Simulation summary

| compound | symmetry | system | theory | remark | result |
|---|---|---|---|---|---|
| Pb2SnTiO6 | P4mm, no. 99 | - | DFT-PBEsol | - | lowest optical phonon at the zone centre (negative if imaginary) 27.47 cm⁻¹; mean electronic relative permittivity 6.415; long-wavelength refractive index (mean over directions) 2.533; birefringence (extraordinary less ordinary index) -0.085 |
| HfZrNiP | Pm, no. 6 | - | MACE-MPA-0 (machine-learned potential) | - | lowest optical phonon at the zone centre (negative if imaginary) 86.73 cm⁻¹ |
| GaAlN2 | R3m | +3% biaxial strain in the (11-20) plane | DFT-PBEsol | - | lowest optical phonon at the zone centre (negative if imaginary) 175.3 cm⁻¹ |
| LiCdF3 | Pm-3m, no. 221 | - | DFT-PBE | - | lowest optical phonon at the zone centre (negative if imaginary) -225.6 cm⁻¹; mean electronic relative permittivity 2.214 |
| PbTe | P63/mmc | -1.5% biaxial strain in the (0001) plane | GFN1-xTB (tight binding) | - | lowest optical phonon at the zone centre (negative if imaginary) 54.24 cm⁻¹ |
| ferroelectric NaNO2 | - | +0.8% uniaxial strain along [001] | BLYP+D3(BJ) | - | lowest optical phonon at the zone centre (negative if imaginary) 150.0 cm⁻¹ |
| AgZr2 | I4/mmm, no. 139 | on the lattice of CuZr2 | DFT (LDA) | - | lowest optical phonon at the zone centre (negative if imaginary) 151.6 cm⁻¹ |
| Ta2VN3 | P-6, no. 174 | - | DFT (LDA) | - | lowest optical phonon at the zone centre (negative if imaginary) 153.6 cm⁻¹ |
| InGaN2 | P3m1, no. 156 | +1.5% biaxial strain in the (10-10) plane | PET-MAD-S 1.6 (machine-learned potential) | - | lowest optical phonon at the zone centre (negative if imaginary) 110.6 cm⁻¹ |
| In7P4As3 | Cm, no. 8 | - | PET-MAD-S 1.6 (machine-learned potential) | - | lowest optical phonon at the zone centre (negative if imaginary) 47.34 cm⁻¹ |
| LiCu2 | P-3m1, no. 164 | - | PET-OMAD-S (machine-learned potential) | - | lowest optical phonon at the zone centre (negative if imaginary) 85.95 cm⁻¹ |
| CuBiSCl2 | Cmcm, no. 63 | -1% uniaxial strain along [010] | DFT-PBE | - | lowest optical phonon at the zone centre (negative if imaginary) -32.27 cm⁻¹ |
| TlSnF3 | Pm-3m, no. 221 | - | DFT-PBEsol | doubtful | lowest optical phonon at the zone centre (negative if imaginary) -194.3 cm⁻¹ |
| Sn3SSeTe | Imm2, no. 44 | - | PET-OMat-S (machine-learned potential) | - | lowest optical phonon at the zone centre (negative if imaginary) -84.39 cm⁻¹ |
| 1T-TiSe2 | - | at 3 GPa | PBE+D3(BJ) | - | lowest optical phonon at the zone centre (negative if imaginary) 145.4 cm⁻¹ |
| TaNbV2O10 | Amm2, no. 38 | - | SevenNet-l3i5+D3(BJ) (machine-learned potential) | - | lowest optical phonon at the zone centre (negative if imaginary) -38.18 cm⁻¹ |
| Co2PtPd5 | P4/mmm, no. 123 | - | PET-OMat-S (machine-learned potential) | - | lowest optical phonon at the zone centre (negative if imaginary) 97.55 cm⁻¹ |
| Sr2HfTiO6 | Pmm2, no. 25 | - | MACE-MPA-0 (machine-learned potential) | - | lowest optical phonon at the zone centre (negative if imaginary) -160.0 cm⁻¹ |
| Sn3Zn2O5 | R-3m, no. 166 | - | MACE-MPA-0 (machine-learned potential) | - | lowest optical phonon at the zone centre (negative if imaginary) -168.5 cm⁻¹ |
| InScO3 | R3c, no. 161 | - | SevenNet-0 (machine-learned potential) | - | lowest optical phonon at the zone centre (negative if imaginary) 128.1 cm⁻¹ |
| CaMg2Bi2 | P-3m1, no. 164 | - | DFT-PBEsol | - | lowest optical phonon at the zone centre (negative if imaginary) 57.51 cm⁻¹ |
| AlCdInO4 | R3m | at 7.5 GPa | DFT-r2SCAN | - | lowest optical phonon at the zone centre (negative if imaginary) 66.52 cm⁻¹ |
| LaC2 | I4/mmm, no. 139 | on the lattice of YC2 | PET-OMAD-S (machine-learned potential) | - | lowest optical phonon at the zone centre (negative if imaginary) 282.5 cm⁻¹ |
| CaZrP2 | R-3m | - | BLYP | - | lowest optical phonon at the zone centre (negative if imaginary) 120.7 cm⁻¹ |